| formula | space group | theory | result |
|---|---|---|---|
| Ca4 Mg1 Pd3 | I4/mcm | DFT (r2SCAN) | ω_p 2.92 eV; Fermi-surface rms average of v_F 4.31 ×10⁵ m/s; interconnect figure of merit ρλ 27.5 ×10⁻¹⁶ Ω m²; lowest plasma frequency ω_p 2.87 eV; ω_p,max 3.02 eV; resistivity × MFP along the best axis 25.1 ×10⁻¹⁶ Ω m² |
| NiPt4CuGa2 | P4/mmm | DFT (r2SCAN) | ω_p 4.39 eV; Fermi-surface rms average of v_F 4.52 ×10⁵ m/s; interconnect figure of merit ρλ 13.6 ×10⁻¹⁶ Ω m²; lowest plasma frequency ω_p 3.35 eV; ω_p,max 4.83 eV; resistivity × MFP along the best axis 11.2 ×10⁻¹⁶ Ω m² |
| H6 Na1 Ni1 Y1 | F-43m | DFT (r2SCAN) | ω_p 1.09 eV; Fermi-surface rms average of v_F 2.87 ×10⁵ m/s; interconnect figure of merit ρλ 141 ×10⁻¹⁶ Ω m² |
| Au2 Pd1 Pt1 | R3m | DFT (r2SCAN) | ω_p 6.19 eV; Fermi-surface rms average of v_F 6.77 ×10⁵ m/s; interconnect figure of merit ρλ 9.20 ×10⁻¹⁶ Ω m²; lowest plasma frequency ω_p 5.20 eV; ω_p,max 6.63 eV; resistivity × MFP along the best axis 7.54 ×10⁻¹⁶ Ω m² |
| Cu2 Mg1 Y6 | Immm | DFT (r2SCAN) | ω_p 1.55 eV; Fermi-surface rms average of v_F 1.71 ×10⁵ m/s; interconnect figure of merit ρλ 37.6 ×10⁻¹⁶ Ω m²; lowest plasma frequency ω_p 1.29 eV; ω_p,max 1.78 eV; resistivity × MFP along the best axis 28.8 ×10⁻¹⁶ Ω m² |
| Al1 Cu1 Ru1 | Cmmm | DFT (r2SCAN) | ω_p 4.51 eV; Fermi-surface rms average of v_F 4.89 ×10⁵ m/s; interconnect figure of merit ρλ 13.2 ×10⁻¹⁶ Ω m²; lowest plasma frequency ω_p 3.23 eV; ω_p,max 5.85 eV; resistivity × MFP along the best axis 9.40 ×10⁻¹⁶ Ω m² |
| Ag1 Ni1 S4 | P2/c | DFT (r2SCAN) | ω_p 2.28 eV; Fermi-surface rms average of v_F 2.28 ×10⁵ m/s; interconnect figure of merit ρλ 24.2 ×10⁻¹⁶ Ω m²; lowest plasma frequency ω_p 1.64 eV; ω_p,max 2.79 eV; resistivity × MFP along the best axis 17.6 ×10⁻¹⁶ Ω m² |
| La2 Pt9 Rh1 | Cmmm | DFT (r2SCAN) | ω_p 4.41 eV; Fermi-surface rms average of v_F 4.42 ×10⁵ m/s; interconnect figure of merit ρλ 11.9 ×10⁻¹⁶ Ω m²; lowest plasma frequency ω_p 3.83 eV; ω_p,max 5.30 eV; resistivity × MFP along the best axis 8.09 ×10⁻¹⁶ Ω m² |
| Pd2RhTe6 | P-31m | r2SCAN+rVV10 | ω_p 4.59 eV; Fermi-surface rms average of v_F 8.07 ×10⁵ m/s; interconnect figure of merit ρλ 20.5 ×10⁻¹⁶ Ω m²; lowest plasma frequency ω_p 3.98 eV; ω_p,max 4.86 eV; resistivity × MFP along the best axis 18.7 ×10⁻¹⁶ Ω m² |
| Cu1 Mg1 Pd1 Si1 | F-43m | DFT (r2SCAN) | ω_p 7.12 eV; Fermi-surface rms average of v_F 10.4 ×10⁵ m/s; interconnect figure of merit ρλ 10.2 ×10⁻¹⁶ Ω m² |
| Au1 Ba5 P1 | P2_1/m | r2SCAN+rVV10 | ω_p 0.80 eV; Fermi-surface rms average of v_F 1.84 ×10⁵ m/s; interconnect figure of merit ρλ 159 ×10⁻¹⁶ Ω m²; lowest plasma frequency ω_p 0.65 eV; ω_p,max 0.93 eV; resistivity × MFP along the best axis 115 ×10⁻¹⁶ Ω m² |
| Mg4 Pd1 Sb1 | C2/c | DFT (r2SCAN) | ω_p 3.37 eV; Fermi-surface rms average of v_F 5.85 ×10⁵ m/s; interconnect figure of merit ρλ 27.7 ×10⁻¹⁶ Ω m²; lowest plasma frequency ω_p 2.90 eV; ω_p,max 4.12 eV; resistivity × MFP along the best axis 20.9 ×10⁻¹⁶ Ω m² |
| Ag1 Ba2 Pd3 | R-3m | DFT (r2SCAN) | ω_p 3.44 eV; Fermi-surface rms average of v_F 4.11 ×10⁵ m/s; interconnect figure of merit ρλ 18.5 ×10⁻¹⁶ Ω m²; lowest plasma frequency ω_p 3.32 eV; ω_p,max 3.67 eV; resistivity × MFP along the best axis 17.3 ×10⁻¹⁶ Ω m² |
| Mg1 N1 Sc1 Ti2 | P4/mmm | DFT (r2SCAN) | ω_p 2.44 eV; Fermi-surface rms average of v_F 3.02 ×10⁵ m/s; interconnect figure of merit ρλ 26.8 ×10⁻¹⁶ Ω m²; lowest plasma frequency ω_p 2.33 eV; ω_p,max 2.65 eV; resistivity × MFP along the best axis 24.2 ×10⁻¹⁶ Ω m² |
| Mg8 Pd2 Sn1 | C2/m | DFT (r2SCAN) | ω_p 4.58 eV; Fermi-surface rms average of v_F 7.47 ×10⁵ m/s; interconnect figure of merit ρλ 18.8 ×10⁻¹⁶ Ω m²; lowest plasma frequency ω_p 4.08 eV; ω_p,max 5.14 eV; resistivity × MFP along the best axis 15.8 ×10⁻¹⁶ Ω m² |
| Re1 Sc3 Te2 Y3 | P-62m | DFT (r2SCAN) | ω_p 1.76 eV; Fermi-surface rms average of v_F 2.17 ×10⁵ m/s; interconnect figure of merit ρλ 38.4 ×10⁻¹⁶ Ω m²; lowest plasma frequency ω_p 1.64 eV; ω_p,max 1.97 eV; resistivity × MFP along the best axis 28.8 ×10⁻¹⁶ Ω m² |
| VTe3 | Cmcm | r2SCAN+rVV10 | ω_p 2.48 eV; Fermi-surface rms average of v_F 3.98 ×10⁵ m/s; interconnect figure of merit ρλ 34.4 ×10⁻¹⁶ Ω m²; lowest plasma frequency ω_p 1.24 eV; ω_p,max 3.90 eV; resistivity × MFP along the best axis 15.0 ×10⁻¹⁶ Ω m² |
| Au2 Nb4 Ta3 | C2/m | DFT (r2SCAN) | ω_p 3.64 eV; Fermi-surface rms average of v_F 3.29 ×10⁵ m/s; interconnect figure of merit ρλ 13.3 ×10⁻¹⁶ Ω m²; lowest plasma frequency ω_p 3.19 eV; ω_p,max 4.30 eV; resistivity × MFP along the best axis 9.84 ×10⁻¹⁶ Ω m² |
| Mg1 Mn1 Rh2 | P4/mmm | DFT (r2SCAN) | ω_p 3.74 eV; Fermi-surface rms average of v_F 3.74 ×10⁵ m/s; interconnect figure of merit ρλ 14.5 ×10⁻¹⁶ Ω m²; lowest plasma frequency ω_p 3.73 eV; ω_p,max 3.77 eV; resistivity × MFP along the best axis 14.3 ×10⁻¹⁶ Ω m² |
| Sn2 Sr1 | R-3m | DFT (r2SCAN) | ω_p 1.46 eV; Fermi-surface rms average of v_F 4.38 ×10⁵ m/s; interconnect figure of merit ρλ 115 ×10⁻¹⁶ Ω m²; lowest plasma frequency ω_p 1.28 eV; ω_p,max 1.75 eV; resistivity × MFP along the best axis 88.7 ×10⁻¹⁶ Ω m² |
| CaIn3 | P63/mmc | DFT (r2SCAN) | ω_p 5.56 eV; Fermi-surface rms average of v_F 8.96 ×10⁵ m/s; interconnect figure of merit ρλ 15.3 ×10⁻¹⁶ Ω m²; lowest plasma frequency ω_p 5.40 eV; ω_p,max 5.85 eV; resistivity × MFP along the best axis 13.9 ×10⁻¹⁶ Ω m² |
| In6SnBi | P4/mmm | DFT (r2SCAN) | ω_p 7.84 eV; Fermi-surface rms average of v_F 11.8 ×10⁵ m/s; interconnect figure of merit ρλ 10.1 ×10⁻¹⁶ Ω m²; lowest plasma frequency ω_p 7.71 eV; ω_p,max 8.10 eV; resistivity × MFP along the best axis 10.0 ×10⁻¹⁶ Ω m² |
| Ir1 Mn3 | Cmcm | DFT (r2SCAN) | ω_p 2.51 eV; Fermi-surface rms average of v_F 2.81 ×10⁵ m/s; interconnect figure of merit ρλ 24.6 ×10⁻¹⁶ Ω m²; lowest plasma frequency ω_p 2.34 eV; ω_p,max 2.70 eV; resistivity × MFP along the best axis 21.2 ×10⁻¹⁶ Ω m² |
| Ca5YGa6 | Immm | DFT (r2SCAN) | ω_p 4.65 eV; Fermi-surface rms average of v_F 6.65 ×10⁵ m/s; interconnect figure of merit ρλ 16.1 ×10⁻¹⁶ Ω m²; lowest plasma frequency ω_p 4.25 eV; ω_p,max 5.00 eV; resistivity × MFP along the best axis 14.7 ×10⁻¹⁶ Ω m² |
| Ba2 Cu5 Zn5 | Pmmm | DFT (r2SCAN) | ω_p 5.25 eV; Fermi-surface rms average of v_F 6.39 ×10⁵ m/s; interconnect figure of merit ρλ 12.6 ×10⁻¹⁶ Ω m²; lowest plasma frequency ω_p 4.14 eV; ω_p,max 6.85 eV; resistivity × MFP along the best axis 8.13 ×10⁻¹⁶ Ω m² |
| SrMg2Pt2 | I4/mmm | DFT (r2SCAN) | ω_p 5.21 eV; Fermi-surface rms average of v_F 8.16 ×10⁵ m/s; interconnect figure of merit ρλ 15.5 ×10⁻¹⁶ Ω m²; lowest plasma frequency ω_p 4.20 eV; ω_p,max 6.80 eV; resistivity × MFP along the best axis 9.49 ×10⁻¹⁶ Ω m² |
| Ti3Ta2Al3 | Immm | DFT (r2SCAN) | ω_p 2.77 eV; Fermi-surface rms average of v_F 2.68 ×10⁵ m/s; interconnect figure of merit ρλ 18.8 ×10⁻¹⁶ Ω m²; lowest plasma frequency ω_p 2.29 eV; ω_p,max 3.47 eV; resistivity × MFP along the best axis 12.4 ×10⁻¹⁶ Ω m² |
| Ag2PtBr5 | Cmcm | r2SCAN+rVV10 | ω_p 2.68 eV; Fermi-surface rms average of v_F 11.2 ×10⁵ m/s; interconnect figure of merit ρλ 76.2 ×10⁻¹⁶ Ω m²; lowest plasma frequency ω_p 0.18 eV; ω_p,max 4.64 eV; resistivity × MFP along the best axis 25.5 ×10⁻¹⁶ Ω m² |
| Ca1 Mg2 Rh2 | P4/mbm | DFT (r2SCAN) | ω_p 4.24 eV; Fermi-surface rms average of v_F 6.36 ×10⁵ m/s; interconnect figure of merit ρλ 18.2 ×10⁻¹⁶ Ω m²; lowest plasma frequency ω_p 3.63 eV; ω_p,max 5.24 eV; resistivity × MFP along the best axis 12.9 ×10⁻¹⁶ Ω m² |
| Nb5 P6 Ti5 | Amm2 | DFT (r2SCAN) | ω_p 2.02 eV; Fermi-surface rms average of v_F 2.03 ×10⁵ m/s; interconnect figure of merit ρλ 26.9 ×10⁻¹⁶ Ω m²; lowest plasma frequency ω_p 1.87 eV; ω_p,max 2.24 eV; resistivity × MFP along the best axis 23.3 ×10⁻¹⁶ Ω m² |
| Cu6 Ga6 Sr1 | Immm | DFT (r2SCAN) | ω_p 5.14 eV; Fermi-surface rms average of v_F 7.31 ×10⁵ m/s; interconnect figure of merit ρλ 14.6 ×10⁻¹⁶ Ω m²; lowest plasma frequency ω_p 4.54 eV; ω_p,max 5.95 eV; resistivity × MFP along the best axis 11.6 ×10⁻¹⁶ Ω m² |
| Ga2 Ti1 V5 | P-4m2 | DFT (r2SCAN) | ω_p 2.33 eV; Fermi-surface rms average of v_F 1.80 ×10⁵ m/s; interconnect figure of merit ρλ 17.6 ×10⁻¹⁶ Ω m²; lowest plasma frequency ω_p 2.23 eV; ω_p,max 2.54 eV; resistivity × MFP along the best axis 16.2 ×10⁻¹⁶ Ω m² |